First-principles data

pristine RuAl (110) facet, surface Ru atom (bonded to 6 Al and 4 Ru, and to 3 C and Ru of the adsorbate; 0.4 Å above the adsorbate-free surface's top heavy atom) beside reacted (benzene)(1,3-cyclohexadiene)ruthenium (split into C12H13Ru (on Al and Ru) and H (on Ru)), coverage 1.00 per nm²; r2SCAN ΔSCF on r2SCAN+rVV10 geometries (remark: its lab check passed, but had no case like this; other products may be lower); Ru 3d5/2 relative binding energy (substrate line set to zero): 0.68 eV; initial-state component of the Ru 3d5/2 binding energy shift with respect to the substrate line: 0.67 eV; Ru 3d5/2 XPS shift due to final-state effects, measured from the substrate's own peak: 0.01 eV